Simulation summary

When stannite-type Cu₂ZnSiTe₄ is calculated with DD-RSH-CAM with spin-orbit coupling, the calculated bandgap is 1.0 eV. As measured, it has a band gap of 1.47 eV (tetragonal).

When forsterite (Mg2SiO4) (Pnma) is calculated with DFT-r2SCAN, the theoretical density is 3.23 g cm⁻³, the E_hull (compound itself excluded from the hull) is -28 meV per atom and the atomisation energy per atom is 5.86 eV/atom. As measured, it has a density of 3.22 g/cm³ (olivine).